## a-SiO₂ with an OH site density of 4.1 sites/nm², reaction [C2F3O2]* + MoCl5 → Cl* + [C2F3O2]MoCl4 at a full inhibitor layer of CF3COOH (bound by CF3COOH + OH* → C2O2F3* + H2O; 3.4 per nm²), 1.45 nm² cell, gas at 10 Pa
transition-state theory on optB88-vdW//r2SCAN+rVV10 results
remark: not checked against measurements; one patch of a glass that a learned potential made; the slab has a lower form; with estimated vibrations
Arrhenius activation energy at 400 °C, relative to the adsorbed state: 1.71 eV
log10 of the surface reaction rate constant relative to the adsorbed state, k in s⁻¹, T = 400 °C: 0.4
log10 of the back-reaction rate constant in s⁻¹ at 400 °C: 4.2
log10 of the reaction probability per surface collision at 400 °C: -12.0

## amorphous InGaZnO4, Zn atom (bonded to 4 O; 2.51 Å from the defect) at interstitial H (charge +1; as a hydroxyl; nearest metals Zn at 2.3 Å, Zn at 2.4 Å, Zn at 2.5 Å, In at 2.5 Å and In at 2.7 Å)
HSE06 on r2SCAN geometries results
remark: such values missed their lab check; a learned potential made the glass; the sign means little, as η is near 1
⁶⁷Zn C_Q: 16.2 MHz

## otherwise H-passivated Si(001)-2×1 surface with non-rebonded SB steps, reaction C2H2(g) → C2H2* (addition to dangling bonds; one C atom bonds to each site) at two neighbouring atoms of a step's edge (bare Si and bare Si), 4.73 nm² cell
HSE06-D3(BJ)//r2SCAN+rVV10 results
remark: not checked against measurements
reaction energy from separated reactants to product: -3.45 eV

## a free-standing (100) film of 8 cation layers cut from tetragonal (P42/nmc) HfO2, indexed on a 3.6 × 3.6 × 5.2 Å cell, with 1 HF taken up on each face per 37 Å² cell
HSE06 on r2SCAN+rVV10 geometries results
remark: this method missed its lab check; it may have no barrier to the lower form; sensitive to the arrangement of H; only metastable; the k-mesh can miss a band edge
depth of the bulk valence band maximum below the average of the two surface vacuum levels: 8.36 eV